First-principles data

| crystal | symmetry | theory | wavelength at the reflectance minimum [nm] | reflectance R(λ_dip) [%] |
|---|---|---|---|---|
| neodymium titanium antimonide (Nd3TiSb5) | P63/mcm | r²SCAN+rVV10 | 520 | 47 |
| ScPd4Au4 | I4/mmm | r²SCAN | 450 | 49 |
| CsPo2O6 | Fd-3m | r²SCAN | 720 | 4 |
| TiRuRhZn intermetallic | F-43m | r²SCAN | 580 | 49 |
| strontium silver silicide (Sr2AgSi) | R3m | r²SCAN+rVV10 | 660 | 36 |
| dysprosium rhenium carbide (Dy2ReC2) | Pnma | r²SCAN | 490 | 40 |
| MgSn4 intermetallic | I4/mmm | r²SCAN | 440 | 56 |
| Y6CTe3Se2 | C2/m | r²SCAN+rVV10 | 580 | 22 |
| Sc6AsSe2S3 | C2/m | r²SCAN | 500 | 16 |
| Sr2PtZn3Sn4 intermetallic | P-4m2 | r²SCAN | 670 | 46 |
| erbium cobalt silicide (ErCoSi2) | Cmcm | r²SCAN | 570 | 38 |
| Ti6SiAs2 | P-62m | r²SCAN | 480 | 39 |
| pyrochlore Bi2Ir2O7 | - | r²SCAN | 620 | 8 |
| Mg3Zn2Ga3 intermetallic | Cmcm | r²SCAN | 650 | 67 |
| lutetium lead hydride (LuPbH) | P-6m2 | r²SCAN | 700 | 41 |
| CaLaSe2 | I41/amd | r²SCAN+rVV10 | 480 | 9 |
| titanium tantalum carbide (Ti2TaC3) | Pnma | r²SCAN | 740 | 32 |
| MnPt2Cu intermetallic | I4/mmm | r²SCAN | 570 | 55 |
| CaLaRh2Al4 intermetallic | Amm2 | r²SCAN | 510 | 44 |
| strontium titanium nickel phosphide (SrTiNiP2) | I-4m2 | r²SCAN | 690 | 34 |
| Ni5SiBi | P4/mmm | r²SCAN | 400 | 39 |
| ordered Y3PSe0.5S1.5 | C2/m | r²SCAN | 530 | 5 |
| uranium iridium carbide (U2IrC2) | I4/mmm | r²SCAN | 400 | 45 |
| Ti5C4O | C2/m | r²SCAN | 660 | 36 |